Compound  Space group  Functional  Remark  Energy of mixing from YSc2N3 and YAl2N3 in the Pmmm structure [meV/atom]
Y<sub>2</sub>ScAl<sub>3</sub>N<sub>6</sub>  Pmmm  DFT (PBE)  doubtful: the cell and its end members may not have kept one structure  106.8